Simulation summary

OH-terminated amorphous HfO<sub>2</sub> (6.7 OH nm⁻²), Zr atom (in C8H25N4Zr; bonded to 4 N, and to 2 O of the surface) of reacted Zr(NMe2)4 (turned into C8H25N4Zr (with H from the slab, on Hf and O)), 0.84 nm⁻² coverage / r2SCAN+rVV10 (remark: one small patch, and a learned potential made the glass; other products may be lower) / shortest Zr–N bond 2.10 Å / max. Zr-N bond distance 2.37 Å / smallest r(Zr–O) to a substrate atom 2.18 Å / longest adsorbate–surface Zr–O bond 2.21 Å / height z (z = 0 at the top heavy atom of the adsorbate-free surface) 0.4 Å
Si-terminated CoSi<sub>2</sub>(111) with subsurface interstitial F, adsorbate density 4.0 F nm⁻² (2/cell), lowest-energy subsurface position of the weakest-bound atom for depths down to 2.58 Å, remaining adsorbates on the surface / rev-vdW-DF2 (remark: this method missed its lab check on pure metals; the thin clean slab is slightly more stable with its upper planes slid; metastable, as a structure with a displaced host atom lies lower) / energy relative to adsorbed F 3.48 eV
adsorbed Cu monomer on two Cu monolayers grown pseudomorphically on Ir(111) / r2SCAN+rVV10 (remark: not checked against measurements; the added element's arrangement is assumed) / E<sub>a</sub> for hopping along the fast-diffusion direction 0.044 eV
a single Au adatom on Ni(111) / RPBE (remark: the same calculation in r2SCAN+rVV10 missed its lab check on metal adatoms) / adsorption energy relative to the free atom (negative = bound) -2.543 eV
an isolated pair of neutral Co and Ir atoms, lowest electronic state found / scalar-relativistic r2SCAN / energy of the next electron configuration found above the lowest at 0.4 Å separation 0.74 eV / energy of the next electron configuration found above the lowest at 0.45 Å separation 0.28 eV / energy of the next electron configuration found above the lowest at 0.5 Å separation 0.18 eV / energy of the next electron configuration found above the lowest at 0.6 Å separation 0.21 eV / energy of the next electron configuration found above the lowest at 0.8 Å separation 0.91 eV / energy of the next electron configuration found above the lowest at 0.9 Å separation 0.71 eV
non-crystalline InGaZnO<sub>4</sub> formed by cooling at 3 kelvin per picosecond, In atom (neighbours O at 2.03, 2.10, 2.13, 2.15 and 2.22 Å; nearest metal Ga at 3.09 Å; 2.47 Å from the defect) at an O vacancy (charge +1; the missing O was bonded to 1 In and 2 Ga; nearest metals Ga at 1.8 Å, Ga at 2.0 Å, In at 2.5 Å, In at 3.2 Å and Ga at 3.7 Å) / HSE06 on r2SCAN geometries (remark: a learned potential made the glass; this form is never the stable one in HSE06) / s-projected atomic spin population (PAW sphere) -0.001 electrons / p-orbital spin population in the atom's PAW sphere 0.001 electrons / d component of the site-projected spin magnetisation (PAW sphere) 0.003 electrons
amorphous Si<sub>36</sub>N<sub>22</sub>C<sub>28</sub>H<sub>54</sub> (SiCN:H, [H] = 39 at.%), reaction Si-H + H2 → Si-H + H2 of one molecule with one Si-H bond, single typical site, bond length 1.49 Å, target Si coordination: 1 H, 1 N, 2 C, leaving H coordination: 1 Si / r2SCAN+rVV10 (remark: the glass is a bond-switching model) / zero-point vibrational energy correction for the pre-reactive complex with respect to the separated molecule and glass 0.10 eV
m-ZrO<sub>2</sub>, tin atom occupying a zirconium lattice site (SnZr), charge -2, atom: Sn with 7 O at 2.14 to 2.60 Å, part of the defect / PBEsol ΔSCF on r2SCAN geometries (remark: such values missed their lab check, which had only other elements) / Sn 3d BE shift referenced to the tin-on-zirconium defect with charge 0 -2.02 eV
an O vacancy with added 2 H near the interface of amorphous Al2O3 on amorphous InGaZn4O7, 0.7 Å into the amorphous Al2O3 from interface 1 / HSE (remark: one site in one model; includes a wider rearrangement of the stack; a lower structure may be missing; not checked against measurements) / E<sub>bind</sub>(2 H) referenced to free atoms, positive for binding, q = +2 for both initial and final states 4.91 eV
wurtzite-structure GaN containing 8.33 at.% magnesium and 8.33 at.% titanium relative to total cations, (0001) film, 0% epitaxial strain, one Ga<sub>40</sub>Mg<sub>4</sub>Ti<sub>4</sub>N<sub>48</sub> SQS supercell / GGA-PBEsol (remark: the same calculation in r2SCAN+rVV10 missed its lab check) / high-frequency relative permittivity ε<sub>∞</sub> perpendicular to c 6.11 / ε<sub>∞</sub>,∥ 6.40
filled beta-Mn-type Mo<sub>3</sub>Pd<sub>2</sub>N, r²SCAN geometry / r2SCAN + Boltzmann transport with a constant relaxation time (remark: this method missed its lab check on Hall coefficients for a constant mean free path; the mean Hall coefficient's sign depends on the scattering that is assumed) / initial slope dρ_H/dB of the ordinary Hall resistivity at 295 K (negative if electron-like) -3.25 ×10⁻¹⁰ m³/C
aqueous cleavage of the Si-Si bond of SiH3-SiH3 (a cluster model of silicon) by water (helped by ethylenediamine), 1 M etchant, 3 more waters treated explicitly, associative channel / ωB97M-V/C-PCM//B3LYP-D4 (remark: this method missed its lab check) / free energy of the pre-reaction complex with respect to the isolated reactants at 25 °C 30.4 kJ/mol / first transition-state free energy with respect to infinitely separated reactants (silicon–oxygen bond formation and hydrogen transfer, 25 °C) 73.7 kJ/mol / relative Gibbs energy of intermediate 1 (adduct, 25 °C, separated reactants = 0) 66.5 kJ/mol / free energy of the Si–Si cleavage transition state TS2 at 25 °C relative to the reactants at infinite separation 68.7 kJ/mol / relative Gibbs energy ΔG of INT2 (bond cleaved, incoming group bound to the central atom, 25 °C, separated reactants as zero) 51.4 kJ/mol / G(Int3) − G(separated reactants) at 25 °C (Int3: bond cleaved, new group on the centre) 52.2 kJ/mol
quartz (SiO<sub>2</sub>) (P3<sub>2</sub>21), fluorine–fluorine complex (FO–FO), charge -1, spin 1/2, about C1 symmetry, nucleus: O with 2 Si at 1.59 to 1.68 Å, 3.71 Å from the atom with the most spin / HSE (remark: this charge is never the stable one) / p-orbital spin population in the atom's PAW sphere 0.035 electrons
Ni<sub>3</sub>Sn<sub>4</sub> (C2/m), crystal structure from r²SCAN, cell edges b, c, a in order of increasing length / GGA-PBEsol / mean Fermi velocity v<sub>F</sub> 6.69 ×10⁵ m/s
fluorinated α-phase Al<sub>2</sub>O<sub>3</sub>(0001) with 15.3 F per square nanometre, reaction AlI* + F* + SiI4(g) → AlI2* + SiFI3(g) at a top Al atom (originally bonded to 3 O and 3 F), periodic surface cell, 1.37 nm² in area / HSE06-D3(BJ)//r2SCAN+rVV10 (remark: not checked against measurements) / ΔE<sub>rxn</sub> for the ligand-uptake step 1.40 eV
amorphous In-Ga-Zn oxide (In:Ga:Zn = 3:2:1), O atom (neighbours Ga at 1.83 Å (which has 4 O), Ga at 1.85 Å (4 O), Ga at 1.95 Å (5 O); 2.42 Å from the defect) at an O vacancy holding one H (charge +1; as H on metal; the missing O was bonded to 2 In and 2 Ga; nearest metals In at 2.0 Å, Ga at 2.3 Å, In at 2.3 Å, Ga at 2.4 Å and In at 2.9 Å) / r2SCAN ΔSCF (remark: not checked against measurements; a learned potential made the glass; without the cell's charged background, about 0.2 eV higher per unit of positive charge) / O 1s core-level shift (CLS) from the mean O binding energy in the pristine film 1.15 eV